Simulation summary

Task: estimate the ωB97M-V/C-PCM//B3LYP-D4 result for the aqueous cleavage of the Si-Ge bond of SiH2(OH)-GeH3 (a cluster model of SiGe) by water (helped by H3PO4) (3 further explicit waters, etchant at 1 mol/L, direct path with no adduct) (remark: this method missed its lab check; the change with temperature is unreliable; ωB97M-V's barriers for Ge and SiGe are far above those from measured etch rates).
Answer: log10 of the reaction rate per bond in 1/s from the Eyring equation at 80 °C with 1 M etchant -4.4 and log10 of the reaction rate per bond in 1/s from the Eyring equation at 160 °C with 1 M etchant -2.9

Q: What does ωB97M-V/C-PCM//B3LYP-D4 give for the aqueous cleavage of the Zr-O bond of Zr(OH)3-OZr(OH)3 (a cluster model of ZrO2) by HF (6 further explicit waters, etchant at 1 mol/L, a path on which the metal first binds the new group) (remark: this method missed its lab check; the change with temperature is unreliable; the vibrations don't confirm a saddle; the metal has fewer neighbors than in many solids, so may react far more easily than its film; the metal may hold too few waters; ωB97M-V's barriers on metals are below measured ones; forms with a further bridge, which can be much lower, were left out)?
A: The log10 of the reaction rate per bond in 1/s from the Eyring equation at 80 °C with 1 M etchant is 2.8.

Task: estimate the r²SCAN-D4/SMD//B3LYP-D4 result for aqueous-phase Si-H bond rupture in the silicon model Si(SiH3)F2-H by H3O⁺-driven acid hydrolysis (3 extra explicit H2O, [etchant] = 1 M, associative pathway) (remark: this method missed its lab check; the change with temperature is unreliable; probably too high, as the hydronium must stay beside the bond).
Answer: log10 of the reaction rate per bond in 1/s from the Eyring equation at 80 °C with 1 M etchant -0.3 and log10 of the reaction rate per bond in 1/s from the Eyring equation at 160 °C with 1 M etchant 0.2

Task: estimate the PBE0-D3(BJ)/SMD//B3LYP-D4 result for the Al-N hydrolysis step in acidic wet etching of AlN (modeled by the Al(OH)2(H2O)-NH2 cluster) with aqueous H3O⁺ (hydrolysis reaction, 3 additional explicit waters, etchant concentration 1 mol/L) (remark: this method missed its lab check; the change with temperature is unreliable; the metal has fewer neighbors than in many solids, so may react far more easily than its film; the metal may hold too few waters; ωB97M-V's barriers on metals are below measured ones).
Answer: log10 of the reaction rate per bond in 1/s from the Eyring equation at 80 °C with 1 M etchant 6.8 and log10 of the reaction rate per bond in 1/s from the Eyring equation at 160 °C with 1 M etchant 6.1

Q: What does DLPNO-CCSD(T)/CBS//B3LYP-D4 plus ωB97M-V/SMD solvation give for NH2O⁻ attack on a GeH3-SiH3 cluster representing SiGe with Ge–Si bond rupture in aqueous medium (direct mechanism with no adduct intermediate, 3 additional explicit waters, etchant concentration 1 mol/L) (remark: this method missed its lab check; the change with temperature is unreliable; ωB97M-V's barriers for Ge and SiGe are far above those from measured etch rates)?
A: The log10 of the reaction rate per bond in 1/s from the Eyring equation at 80 °C with 1 M etchant is -7.6.

Task: estimate the ωB97M-V/C-PCM//B3LYP-D4 result for the aqueous cleavage of the Hf-O bond of Hf(OH)3-OAl(OH)2(H2O) (a cluster model of doped or mixed HfO2) by water (pure-water hydrolysis, 3 explicit water molecules added) (remark: this method missed its lab check; the change with temperature is unreliable; the metal has fewer neighbors than in many solids, so may react far more easily than its film; the metal may hold too few waters; ωB97M-V's barriers on metals are below measured ones; forms with a further bridge, which can be much lower, were left out).
Answer: log10(k_Eyring/s⁻¹) per bond at 80 °C in pure water 2.8 and log10(k_Eyring/s⁻¹) per bond at 160 °C in pure water 4.3

Q: What does ωB97M-V/C-PCM//B3LYP-D4 give for aqueous-phase H3PO4-mediated hydrolysis of the Si–N linkage in hydrogen-rich nitride or polysilazane modeled as the SiH(NH2)2-NHSiH3 cluster (3 extra explicit H2O, [etchant] = 1 M, associative pathway) (remark: this method missed its lab check; the change with temperature is unreliable; probably overstates the barrier, as another protonated group would leave first; another of the molecules may react from a side branch more easily; ωB97M-V's Si-N barriers are far below those from measured etch rates)?
A: The log10 of the reaction rate per bond in 1/s from the Eyring equation at 80 °C with 1 M etchant is 3.0 and the log10 of the reaction rate per bond in 1/s from the Eyring equation at 160 °C with 1 M etchant is 4.6.

Task: estimate the r²SCAN-D4/SMD//B3LYP-D4 result for the aqueous oxidation of the Si-Si bond of SiH3-SiH3 (a cluster model of silicon) by HO2⁻ (no further explicit waters, etchant at 1 mol/L, multistep oxidation) (remark: this method missed its lab check; the change with temperature is unreliable; with so few waters the barrier may be far off).
Answer: log10 of the reaction rate per bond in 1/s from the Eyring equation at 80 °C with 1 M etchant 7.7

Q: What does ωB97M-V/C-PCM//B3LYP-D4 give for the aqueous oxidation of the Si-Si bond of SiH2(SiH3)-SiH3 (a cluster model of silicon) by H2O2 (2 further explicit waters, etchant at 1 mol/L, multistep oxidation) (remark: this method missed its lab check; the change with temperature is unreliable)?
A: The log10 of the reaction rate per bond in 1/s from the Eyring equation at 80 °C with 1 M etchant is -7.4.

Q: What does r²SCAN-D4/SMD//B3LYP-D4 give for the aqueous cleavage of the Si-O bond of SiH2(GeH3)-OH (a cluster model of SiGe) by HF (3 further explicit waters, etchant at 1 mol/L, associative path) (remark: this method missed its lab check; the change with temperature is unreliable)?
A: The log10 of the reaction rate per bond in 1/s from the Eyring equation at 80 °C with 1 M etchant is 4.0.

Q: What does PBE0-D3(BJ)/SMD//B3LYP-D4 give for aqueous Si-C bond scission in Si(OSiH3)2(OH)-CH3 (low-k OSG cluster model) by 2 HF (3 additional explicit water molecules, 1 M preassociated etchant, associative pathway) (remark: this method missed its lab check; the change with temperature is unreliable)?
A: The common logarithm of the transition-state theory (TST) rate per bond per second with 1 molar pre-associated etchant at 80 °C is -14.7.

Task: estimate the PBE0-D3(BJ)/SMD//B3LYP-D4 result for the aqueous cleavage of the Si-C bond of SiF3-CH=CH2 (a cluster model of a low-k film, as made or after a plasma) by HF2⁻ (3 further explicit waters, etchant at 1 mol/L, associative path) (remark: this method missed its lab check; the change with temperature is unreliable).
Answer: log10 of the reaction rate per bond in 1/s from the Eyring equation at 80 °C with 1 M etchant -0.8

Task: estimate the PBE0-D3(BJ)/SMD//B3LYP-D4 result for the cleavage of the Si–O bond in the Al silicate model cluster Si(OH)3-OAl(OH)2(H2O) by aqueous HF2⁻ (3 extra explicit H2O, [etchant] = 1 M, associative pathway) (remark: this method missed its lab check; the change with temperature is unreliable; the metal has fewer neighbors than in many solids, so may react far more easily than its film; the metal may hold too few waters; forms with a further bridge, which can be much lower, were left out).
Answer: log10 of the reaction rate per bond in 1/s from the Eyring equation at 80 °C with 1 M etchant 4.7

Q: What does ωB97M-V/C-PCM//B3LYP-D4 give for the aqueous cleavage of the Si-N bond of Si(NHSiH3)2(NH2)-NHSiH3 (a cluster model of silicon nitride) by the HO2⁻ anion with its O-O bond intact (3 extra explicit H2O, [etchant] = 1 M, associative pathway) (remark: this method missed its lab check; the change with temperature is unreliable; ωB97M-V's Si-N barriers are far below those from measured etch rates)?
A: The log10 of the reaction rate per bond in 1/s from the Eyring equation at 80 °C with 1 M etchant is 2.6.

Q: What does PBE0-D3(BJ)/SMD//B3LYP-D4 give for the aqueous cleavage of the Si-N bond of Si(OH)3-NHSi(OH)3 (a cluster model of silicon nitride) by two HF (3 further explicit waters, etchant at 1 mol/L, its parts already together, associative path) (remark: this method missed its lab check; the change with temperature is unreliable; ωB97M-V's Si-N barriers are far below those from measured etch rates)?
A: The common logarithm of the transition-state theory (TST) rate per bond per second with 1 molar pre-associated etchant at 80 °C is 5.6.

Task: estimate the ωB97M-V/C-PCM//B3LYP-D4 result for the aqueous oxidation of the Si-H bond of Si(OH)-H on an edge of a ten-atom cage cut from silicon and capped with H, as on a (100) face (a cluster model of silicon) by ClO⁻ (3 further explicit waters, etchant at 1 mol/L, multistep oxidation) (remark: this method missed its lab check; the change with temperature is unreliable; only the oxidant's O transfer was searched, and its Cl transfer may be much faster).
Answer: log10 of the reaction rate per bond in 1/s from the Eyring equation at 80 °C with 1 M etchant 1.5

Task: estimate the r²SCAN-D4/SMD//B3LYP-D4 result for the aqueous cleavage of the Sn-O bond of Sn(OH)-OSnOH (a cluster model of SnO) by HF (3 further explicit waters, etchant at 1 mol/L, a path on which the metal first binds the new group) (remark: this method missed its lab check; the change with temperature is unreliable; rough, as its top isn't a saddle; the metal has fewer neighbors than in many solids, so may react far more easily than its film; the metal may hold too few waters; ωB97M-V's barriers on metals are below measured ones; forms with a further bridge, which can be much lower, were left out).
Answer: log10 of the reaction rate per bond in 1/s from the Eyring equation at 80 °C with 1 M etchant 7.9

Q: What does r²SCAN-D4/SMD//B3LYP-D4 give for aqueous-phase W–O bond scission by HF + H3O⁺ in the WO3 model cluster WO2(OH)-OWO2OH (with 3 extra waters treated explicitly, 1 mol L⁻¹ preassembled etchant, metal first coordinates the incoming group) (remark: this method missed its lab check; rough, as its top isn't a saddle; the metal has fewer neighbors than in many solids, so may react far more easily than its film; the metal may hold too few waters; ωB97M-V's barriers on metals are below measured ones; forms with a further bridge, which can be much lower, were left out)?
A: The common logarithm of the transition-state theory (TST) rate per bond per second with 1 molar pre-associated etchant at 25 °C is 3.9.

Q: What does r²SCAN-D4/SMD//B3LYP-D4 give for the aqueous oxidation of the Si-H bond of SiH(CH3)2-H (a cluster model of hydrogen-rich SiC or SiCO) by peracetic acid (single-step oxidation in 1 M etchant, 3 extra water molecules treated explicitly) (remark: this method missed its lab check; the change with temperature is unreliable; B3LYP-D4 and ωB97M-V disagree, so the saddle may be misplaced)?
A: The log10 of the reaction rate per bond in 1/s from the Eyring equation at 80 °C with 1 M etchant is 0.8.

Task: estimate the LC-ωPBE-D3(BJ)/SMD//B3LYP-D4 result for the GeH2(GeH3)-GeH3 germanium cluster model with its Ge-Ge bond oxidized by H2O2 and F⁻ in aqueous solution (one-step oxidation by 1 molar preassociated etchant with 3 added explicit waters) (remark: this method missed its lab check; the change with temperature is unreliable; ωB97M-V's barriers for Ge and SiGe are far above those from measured etch rates).
Answer: common logarithm of the transition-state theory (TST) rate per bond per second with 1 molar pre-associated etchant at 80 °C -16.9

Q: What does LC-ωPBE-D3(BJ)/SMD//B3LYP-D4 give for the aqueous cleavage of the Si-O bond of Si(OSiH3)2(O⁻)-OSiH3 (a cluster model of SiO2 in an alkali) by HF (3 extra explicit H2O, [etchant] = 1 M, associative pathway) (remark: this method missed its lab check; the change with temperature is unreliable)?
A: The log10 of the reaction rate per bond in 1/s from the Eyring equation at 80 °C with 1 M etchant is 4.3.

Q: What does LC-ωPBE-D3(BJ)/SMD//B3LYP-D4 give for the aqueous-phase reaction of NH2O⁻ with SiH(SiH3)F-SiH3 (Si cluster model) that breaks the Si-Si bond (3 extra explicit H2O, [etchant] = 1 M, associative pathway) (remark: this method missed its lab check; the change with temperature is unreliable)?
A: The log10 of the reaction rate per bond in 1/s from the Eyring equation at 80 °C with 1 M etchant is 2.1.

Task: estimate the PBE0-D3(BJ)/SMD//B3LYP-D4 result for aqueous Ge–O bond hydrolysis in the SiGe oxide cluster model Ge(OH)F2-OSiH3 (pure water, 3 explicit water molecules added, via the associative pathway) (remark: this method missed its lab check; the change with temperature is unreliable).
Answer: log10(k_Eyring/s⁻¹) per bond at 80 °C in pure water 8.0 and log10(k_Eyring/s⁻¹) per bond at 160 °C in pure water 7.8

Q: What does LC-ωPBE-D3(BJ)/SMD//B3LYP-D4 give for the attack of two HF molecules in water that cleaves the Ta–O bond of TaO(OH)2-OTaO(OH)2 (a molecular model of Ta2O5) (with 3 extra waters treated explicitly, 1 mol L⁻¹ preassembled etchant, metal first coordinates the incoming group) (remark: this method missed its lab check; the change with temperature is unreliable; rough, as its top isn't a saddle; the metal has fewer neighbors than in many solids, so may react far more easily than its film; the metal may hold too few waters; ωB97M-V's barriers on metals are below measured ones; forms with a further bridge, which can be much lower, were left out)?
A: The common logarithm of the transition-state theory (TST) rate per bond per second with 1 molar pre-associated etchant at 80 °C is 2.4.

Q: What does PBE0-D3(BJ)/SMD//B3LYP-D4 give for the aqueous cleavage of the Sn-O bond of Sn(OH)3-OZn(OH)(H2O)2 (a cluster model of an oxide of In, Ga, Zn or Sn, such as IGZO or ITO) by oxalic acid (3 additional explicit water molecules, 1 M etchant, pathway in which the metal first binds the incoming group) (remark: this method missed its lab check; the change with temperature is unreliable; the metal has fewer neighbors than in many solids, so may react far more easily than its film; the metal may hold too few waters; ωB97M-V's barriers on metals are below measured ones; forms with a further bridge, which can be much lower, were left out)?
A: The log10 of the reaction rate per bond in 1/s from the Eyring equation at 80 °C with 1 M etchant is 0.3.

Q: What does r²SCAN-D4/SMD//B3LYP-D4 give for the aqueous cleavage of the Si-O bond of Si(OH)3-OH by OH⁻ (no further explicit waters, etchant at 1 mol/L, associative path) (remark: this method missed its lab check; the change with temperature is unreliable; with so few waters the barrier may be far off)?
A: The log10 of the reaction rate per bond in 1/s from the Eyring equation at 80 °C with 1 M etchant is 4.1.

Task: estimate the ωB97M-V/C-PCM//B3LYP-D4 result for H3PO4-mediated Si–O bond scission in the SiO2 model cluster SiF3-OSiH3 in water (4 extra explicit H2O, [etchant] = 1 M, associative pathway) (remark: this method missed its lab check; the change with temperature is unreliable).
Answer: log10 of the reaction rate per bond in 1/s from the Eyring equation at 80 °C with 1 M etchant 3.8 and log10 of the reaction rate per bond in 1/s from the Eyring equation at 160 °C with 1 M etchant 3.5

Q: What does PBE0-D3(BJ)/SMD//B3LYP-D4 give for Si–N bond scission in aqueous Si(CH3)(OH)2-NHSiH3, a molecular model of SiCN, by H2O with the aid of NH3 (3 extra explicit H2O, [etchant] = 1 M, associative pathway) (remark: this method missed its lab check; the change with temperature is unreliable; ωB97M-V's Si-N barriers are far below those from measured etch rates)?
A: The log10 of the reaction rate per bond in 1/s from the Eyring equation at 80 °C with 1 M etchant is -0.1.

Task: estimate the ωB97M-V/C-PCM//B3LYP-D4 result for the aqueous oxidation of the Si-H bond of Si(SiH3)F2-H (a cluster model of silicon) by peracetic acid with HF (3 further explicit waters, etchant at 1 mol/L, its parts already together, multistep oxidation) (remark: this method missed its lab check; the change with temperature is unreliable).
Answer: common logarithm of the transition-state theory (TST) rate per bond per second with 1 molar pre-associated etchant at 80 °C -1.6

Task: estimate the ωB97M-V/SMD//B3LYP-D4 result for the H3PO4-assisted attack of water on Si(OH)3-OTi(OH)3 (a cluster representing titanium silicate) that breaks the Si–O bond in aqueous solution (3 extra explicit H2O, [etchant] = 1 M, associative pathway) (remark: this method missed its lab check; the metal has fewer neighbors than in many solids, so may react far more easily than its film; the metal may hold too few waters; forms with a further bridge, which can be much lower, were left out).
Answer: log10 of the reaction rate per bond in 1/s from the Eyring equation at 25 °C with 1 M etchant -1.5

Q: What does r²SCAN-D4/SMD//B3LYP-D4 give for the aqueous cleavage of the Ge-Ge bond of GeH-Ge at a corner of a ten-atom cage cut from germanium and capped with H, as on a (111) face (a cluster model of germanium) by OH⁻ (3 further explicit waters, etchant at 1 mol/L, direct path with no adduct) (remark: this method missed its lab check; the change with temperature is unreliable; ωB97M-V's barriers for Ge and SiGe are far above those from measured etch rates)?
A: The log10 of the reaction rate per bond in 1/s from the Eyring equation at 80 °C with 1 M etchant is -4.6.

Q: What does ωB97M-V/C-PCM//B3LYP-D4 give for the aqueous oxidation of the Si-C bond in Si(OSiH3)2(OH)-CH3, a cluster model of a low-k organosilicate, by H2O2 with F⁻ (+3 explicit H2O, [preassociated etchant] = 1 M, stepwise oxidation) (remark: this method missed its lab check; the change with temperature is unreliable; probably too high, as this functional overestimates saddles with a long O-O bond)?
A: The common logarithm of the transition-state theory (TST) rate per bond per second with 1 molar pre-associated etchant at 80 °C is -12.7.